Calculated properties

[r2SCAN with spin–orbit coupling] KTl(CN)4 (I41/a): valence spin splitting = 0.00 meV, valence spin splitting coefficient α = 0.00 eV Å, conduction spin splitting = 0.00 meV, conduction spin splitting coefficient α = 0.00 eV Å
[r2SCAN with spin–orbit coupling] Fr2LiBiI6 (Fm-3m): valence spin splitting = 0.00 meV, valence spin splitting coefficient α = 0.00 eV Å, conduction spin splitting = 0.00 meV, conduction spin splitting coefficient α = 0.00 eV Å
[r2SCAN with spin–orbit coupling] RbLiTeO3·2H2O (P1): valence spin splitting = 0.00 meV, conduction spin splitting = 5 meV, conduction spin splitting coefficient α = 0.22 eV Å
[r2SCAN with spin–orbit coupling] Ca3In2Sb4 (Pnnm): valence spin splitting = 0.00 meV, valence spin splitting coefficient α = 0.00 eV Å, conduction spin splitting = 0.00 meV, conduction spin splitting coefficient α = 0.00 eV Å
[r2SCAN with spin–orbit coupling] CsLiZrBr6 (P-31c): valence spin splitting = 0.00 meV, valence spin splitting coefficient α = 0.00 eV Å, conduction spin splitting = 0.00 meV, conduction spin splitting coefficient α = 0.00 eV Å
[r2SCAN with spin–orbit coupling] NaZnInF4 (P2_1/m): valence spin splitting = 0.00 meV, valence spin splitting coefficient α = 0.00 eV Å, conduction spin splitting = 0.00 meV, conduction spin splitting coefficient α = 0.00 eV Å
[r2SCAN with spin–orbit coupling] Ba2SrZr2O7 (I4/mmm): valence spin splitting = 0.00 meV, valence spin splitting coefficient α = 0.00 eV Å, conduction spin splitting = 0.00 meV, conduction spin splitting coefficient α = 0.00 eV Å
[r2SCAN with spin–orbit coupling] ZnBe3O4 (I-42m): valence spin splitting = 0.00 meV, conduction spin splitting = 0.00 meV
[r2SCAN with spin–orbit coupling] Cs2LiScCl6 (R-3m): valence spin splitting = 0.00 meV, valence spin splitting coefficient α = 0.00 eV Å, conduction spin splitting = 0.00 meV, conduction spin splitting coefficient α = 0.00 eV Å
[r2SCAN with spin–orbit coupling] C9H12O3 (P-1): valence spin splitting = 0.00 meV, valence spin splitting coefficient α = 0.00 eV Å, conduction spin splitting = 0.00 meV, conduction spin splitting coefficient α = 0.00 eV Å
[r2SCAN with spin–orbit coupling] Na2Pb(CO3)2 (R-3): valence spin splitting = 0.00 meV, valence spin splitting coefficient α = 0.00 eV Å, conduction spin splitting = 0.00 meV, conduction spin splitting coefficient α = 0.00 eV Å
[r2SCAN with spin–orbit coupling] LaCuMg2Se4 (Cmcm): valence spin splitting = 0.00 meV, valence spin splitting coefficient α = 0.00 eV Å, conduction spin splitting = 0.00 meV, conduction spin splitting coefficient α = 0.00 eV Å
[r2SCAN with spin–orbit coupling] orthorhombic MoF6: valence spin splitting = 0.00 meV, valence spin splitting coefficient α = 0.00 eV Å, conduction spin splitting = 0.00 meV, conduction spin splitting coefficient α = 0.00 eV Å
[r2SCAN with spin–orbit coupling] Ca3SbTe (Cmce): valence spin splitting = 0.00 meV, valence spin splitting coefficient α = 0.00 eV Å, conduction spin splitting = 0.00 meV, conduction spin splitting coefficient α = 0.00 eV Å
[r2SCAN with spin–orbit coupling] Rb3InSb2 (Ibam): valence spin splitting = 0.00 meV, valence spin splitting coefficient α = 0.00 eV Å, conduction spin splitting = 0.00 meV, conduction spin splitting coefficient α = 0.00 eV Å
[r2SCAN with spin–orbit coupling] C26H36B10O8 (P-1): valence spin splitting = 0.00 meV, valence spin splitting coefficient α = 0.00 eV Å, conduction spin splitting = 0.00 meV, conduction spin splitting coefficient α = 0.00 eV Å